DFT results

crystal; system; method; remark; result
AlMe3 adsorbed on TiN(111), with a full layer of O in the places of the next N; coverage 1.08 per nm², intact; r2SCAN+rVV10; "an idealized termination; at best metastable, as a reacted form is lower in r2SCAN+rVV10; a bond of the surface opens"; "deformation energy of the surface 1.67 eV; deformation energy of the adsorbate 1.59 eV; interaction energy of the deformed adsorbate and surface -4.35 eV; nonlocal dispersion term of the adsorption energy -0.34 eV"
amorphous mixed oxide of indium, gallium and zinc in the atomic proportions 5:1:6; "O atom (neighbours Zn at 1.98 Å (which has 4 O), In at 2.07 Å (4 O), Zn at 2.09 Å (4 O), Zn at 2.13 Å (4 O); 2.54 Å from the defect) at an O vacancy (charge +2; the missing O was bonded to 2 In and 2 Zn; nearest metals In at 2.5 Å, Zn at 2.6 Å, Zn at 2.6 Å, Zn at 2.6 Å and In at 2.7 Å), broadening of 1 eV, energy axis shifted so the ZnO peak matches experiment"; r2SCAN with a full core hole; "such values missed their lab check; a learned potential made the glass"; peak energy of the O K-edge absorption (5th of 5 peaks) 544.7 eV
clean silicon (001) 2×1 surface with one arsenic atom just beneath the site; reaction SiH3CH3(g) → SiH2CH3* + H* (dissociative adsorption) at the two atoms of one dimer (bare Si and bare Si), cell cross-section 2.36 nm² parallel to the surface; transition-state theory on RPBE//r2SCAN+rVV10; "r2SCAN+rVV10 missed its lab check on barriers; its electronic state is in doubt"; "log10 of the rate of crossing the barrier in s⁻¹ (from the gas at 1 Torr, per free site, 400 °C) -1.8; log10 of the rate of crossing the barrier in s⁻¹ (from the gas at 1 Torr, per free site, 600 °C) -1.0; log10 of the rate of crossing the barrier in s⁻¹ (from the gas at 1 Torr, per free site, 800 °C) -0.4; log10 of the rate of crossing the barrier in s⁻¹ (from the gas at 1 Torr, per free site, 1000 °C) 0.0"
gaseous W(CO)(PH3); name: carbonyl(phosphine)tungsten; ωB97M-V//ωB97X-D3(BJ); -; electronic energy of the quintet relative to the triplet 0.23 eV